Simulation summary

Task: estimate the SevenNet-0 (machine-learned potential) result for ordered Ba₀.₅Ca₀.₅SnO₃ in Fm3̄m, no. 225 (remark: doubtful: the cell and its end members may not have kept one structure).
Answer: E_mix (ref. BaSnO₃ and CaSnO₃, both Pm3̄m) 11.11 meV per atom